DFT results

compound, symmetry, system, method, remark, result
orthorhombic B1 Ba1 F5(100), "Pmn21, #31", d_slab = 12.4 Å, PET-MAD-S 1.6 (machine-learned potential), -, surface energy 0.49 J/m²
orthorhombic Mo1 Ta1 W2, "Imm2, #44", "neutral missing Ta atom (v(Ta)), calculated in a cell of 36 atoms", r²SCAN, -, density of states within about 0.4 eV of the Fermi level 0.515 states/eV per atom
tetragonal Ge1 Te1(100), "P4/m, #83", d_slab = 11.1 Å, HSE06, -, theoretical smallest direct gap 1.140 eV
MoNCl3, P-1, "sheet, 1 layer", N12, -, electron affinity 5.91 eV
Ir4InSe8, F-43m, "(001) surface, 15.9 Å film", PBEsol, -, work function 5.09 eV
tetragonal In8 Sr1, "I4/mmm, #139", -, HSE06, -, density of states within about 0.2 eV of the Fermi level 0.392 states/eV per atom
rhombohedral As2 Ge1 Te4, "R-3m, #166", "atomically thin sheet, 1-layer-thick film", TASK, -, mean electron mass 0.07 electron masses
hexagonal Ni1 Si3 Y2, "P6/mmm, #191", "neutral B interstitial (B(i)), 24-atom supercell, referenced to the pure elements", r2SCAN-L, doubtful: it includes the strain energy of another functional's geometry, defect formation energy 1.38 eV
cubic Bi1 Cu1 Zn1(110), "F-43m, #216", d_slab = 8.7 Å, r²SCAN, -, surface energy 0.39 J/m²
hcp Ag(10-11), "P63/mmc, #194", d_slab = 10.9 Å, BEEF-vdW, -, density of states within about 0.2 eV of the Fermi level 0.297 states/eV per atom
orthorhombic Bi1 La1 Te1, "Pnma, #62", "neutral Bi antisite on the Te site (Bi(Te)), 24-atom supercell, referenced to the pure elements", rVV10, doubtful: it includes the strain energy of another functional's geometry, defect formation energy 1.57 eV
TaNi2Te2, Pnma, "sheet, 1 layer", r2SCAN+rVV10, -, energy of formation -0.33 eV per atom
Y8NSe3S3, R-3m, -, r²SCAN, -, lattice constant a 7.804 Å; lattice constant c 19.59 Å
tetragonal In4 Ir3 Rh1, "I4/mmm, #139", -, HSE06, -, density of states within about 0.4 eV of the Fermi level 0.357 states/eV per atom
karrooite (MgTi2O5), Cmcm, "Co substituting for Ti, 1 in 12", HSE06, -, theoretical gap between filled and empty levels 2.410 eV; net spin moment of the cell 5 μB; largest spin moment on one atom 3.286 μB
orthorhombic Pt1 Si3 Y2, "Fmmm, #69", "neutral missing Pt atom (v(Pt)), calculated in a cell of 24 atoms", PBEsol, -, density of states within about 0.4 eV of the Fermi level 0.374 states/eV per atom
K2SCl4Br2, I4/m, "(101) surface, 11.3 Å film", PBEsol, -, ionization potential 6.27 eV
hexagonal Al1 Cu5(10-10), "P-62m, #189", d_slab = 15.3 Å, rVV10, doubtful: it includes the strain energy of another functional's geometry, surface energy 1.75 J/m²
trigonal As1 In6 N1 P4, "P3m1, #156", "neutral missing P atom (v(P)) (site 1 of 4), 36-atom supercell, referenced to the pure elements", HSE06, doubtful: it includes the strain energy of another functional's geometry, defect formation energy 2.76 eV
FeCo2Al8, Immm, "(001) surface, 15.9 Å film", TM, not the ground state, density of states within about 0.2 eV of the Fermi level 0.308 states/eV per atom; spin polarisation near the Fermi level 20.41 %; largest spin moment on one atom 0.907 μB
monoclinic Ag2 Ge1 S3, "Cm, #8", "Ag-site Cd (Cd(Ag)), 1-in-12 replacement", HSE06, doubtful: it includes the strain energy of another functional's geometry, substitution energy 0.13 eV
orthorhombic Fe3 Ni1 Pt4, "Pmma, #51", "Fe-site Cu (Cu(Fe)) (site 2 of 3), 1-in-12 replacement", PBEsol, -, density of states within about 0.4 eV of the Fermi level 0.890 states/eV per atom; spin polarisation near the Fermi level -29.98 %; net spin moment of the cell 40.16 μB; largest spin moment on one atom 3.054 μB
tetragonal Ni2 Sn1 Zr2(100), "P42/mnm, #136", d_slab = 14.0 Å, PET-OMat-S (machine-learned potential), -, surface energy 1.65 J/m²
V2Pt3Se5Te5, P1, "neutral Pt interstitial, 30-atom cell", vdW-DF-C09, -, density of states within about 0.4 eV of the Fermi level 0.454 states/eV per atom; spin polarisation near the Fermi level 35.59 %; net spin moment of the cell 5.044 μB; largest spin moment on one atom 1.504 μB
Mo1 S4 V1, -, "S-site Cl (Cl(S)) (next to 2 Mo and 1 V) in a sheet, 1-in-24 replacement", r²SCAN, -, lattice constant a 3.186 Å; lattice constant b 5.534 Å; height between the outermost atoms 3.138 Å; mean distance from the doped site to its 3 nearest neighbours 2.471 Å; change in area per atom -0.056 %
tetragonal Ga1 Pt1 V1(100), "I4mm, #107", d_slab = 9.7 Å, HISS, doubtful: it includes the strain energy of another functional's geometry, surface energy 2.09 J/m²
Ti2GaC MAX phase, P63/mmc, "V substituting for Ga, 1 in 8", r²SCAN, -, substitution energy 2.01 eV
triclinic Al1 Ga1 Li2 Se1 Te3, "P1, #1", -, TASK, -, theoretical band gap 2.76 eV
tetragonal Ge1 Si2 Sn3, "I-4m2, #119", "neutral O interstitial (O(i)), calculated in a cell of 30 atoms", PBEsol, -, largest shift of a host atom 0.587 Å
hexagonal Co2 Ga3 Ti3, "P-62m, #189", -, LDA, -, density of states within about 0.2 eV of the Fermi level 0.522 states/eV per atom
Be2SeTe, I-42d, -, r²SCAN, doubtful, mean electron mass 0.34 electron masses
Ag2Cu3Al, P2/m, -, PBEsol, -, energy of formation -0.04 eV per atom